Calculated properties

K5AuAs2 in R-3m (on the lattice of K5AuP2) was studied in HSE06, where its mean distance to the nearest neighbour equals 3.037 Å and its mean distance from the As site to its first shell of neighbours equals 2.472 Å.
Within r2SCAN, IrCoGe$_2$ in Pmc2$_1$ (on the lattice of RuIrGe2) is found to have a mean distance to the nearest neighbour of 2.416 Å and a mean distance from the Co site to its 6 nearest neighbours of 2.457 Å.
Within r2SCAN, trigonal BaSi$_2$ in P$\bar{3}$m1 (+1.8% shear strain between [0001] and [1-100]) is found to have a mean distance to the nearest neighbour of 2.725 Å, a shortest distance from Si to its first shell of neighbours of 2.439 Å and a longest distance from Si to its first shell of neighbours of 2.449 Å.
SrGeNb$_2$O$_8$ in C2/m (-3% biaxial strain in the (001) plane, other dimensions held) was studied in HSE06, where its mean distance to the nearest neighbour equals 1.878 Å, its shortest distance from Ge to its first shell of neighbours equals 1.839 Å and its longest distance from Ge to its first shell of neighbours equals 1.885 Å.
SnTe in Pnma (-3% biaxial strain in the (100) plane, other dimensions held) was studied in r2SCAN+rVV10, where its mean distance to the nearest neighbour equals 2.951 Å, its shortest distance from Te to its first shell of neighbours equals 2.951 Å and its longest distance from Te to its first shell of neighbours equals 2.971 Å.
Within r2SCAN, Ruddlesden-Popper Sr2TiO4 in I4/mmm (+1.5% shear strain between [100] and [001]) is found to have a mean distance to the nearest neighbour of 2.109 Å, a shortest distance from Ti to its first shell of neighbours of 1.944 Å and a longest distance from Ti to its first shell of neighbours of 1.987 Å.
Within HSE06, Ga5AlP4Sb2 in Pmm2 (+1.5% biaxial strain in the (001) plane, other dimensions held) is found to have a mean distance to the nearest neighbour of 2.446 Å, a shortest distance from Ga to its first shell of neighbours of 2.385 Å and a longest distance from Ga to its first shell of neighbours of 2.633 Å.
CdSbP in I212121 (on the lattice of CdAsP) was studied in r2SCAN, where its mean distance to the nearest neighbour equals 2.523 Å and its mean distance from the Sb site to its 2 nearest neighbours equals 2.515 Å.